First-principles data

formula, space group, expt., functional, remark, result
CsMo3S6, P-62m, -, r2SCAN+rVV10, the magnetic order is undecided, net magnetization 0.10 Bohr magnetons per atom
K3Cr2O4F4, C2, -, r2SCAN+U, -, mass per unit volume 2.53 g/cm^3
orthorhombic NaMnTe2, #24, "NaMnTe2 (P3m1): density = 4.068 g/cm³ (single crystal, X-ray density, single-crystal X-ray diffraction)", DFT-r2SCAN, -, mass per unit volume 4.35 g/cm^3; cohesive energy 2.83 eV/atom
elpasolite Rb2KInF6, -, -, DFT-r2SCAN, -, mass per unit volume 3.84 g/cm^3; decomposition energy (negative if stable) 15 meV atom⁻¹; cohesive energy 3.98 eV/atom
orthorhombic Bi2Fe4O9, #55, -, r2SCAN+U, -, shear modulus μ 45.2 GPa; Young's modulus of elasticity 116 GPa
cubic ZrTc2Te, #225, -, r2SCAN+rVV10, -, cell volume per atom 16.8 Å³/atom
pyrochlore-type PbTcO3, -, -, DFT-r2SCAN, -, highest magnetic moment on any atom 1.46 μ_B; saturation magnetic polarisation J_s 0.42 T; Fermi-level spin polarization magnitude 96 %; energy gain of the FM state over the most stable alternative spin configuration 13 meV per magnetic atom
boron subarsenide (B6As), -, -, DFT-r2SCAN, -, cell volume per atom 9.2 Å³/atom